Simulation summary

r2SCAN+U predicts that monoclinic Ca₂BiMnO₆ in C2/m has a spacing between the uppermost valence band and the next one of like spin of 0.81 eV.